Simulation summary

Co2Zr (#227), +0.5% biaxial strain in the (001) plane; EAM (force field); energy relative to the unstrained cell: 0.448 meV/atom; mean in-plane stress, positive in tension: 1.027 GPa
Pb3Ti2SnO9 (P4mm), +1% biaxial strain in the (100) plane; GGA-PBEsol; energy relative to the unstrained cell: 1.151 meV/atom; mean in-plane stress, positive in tension: 1.673 GPa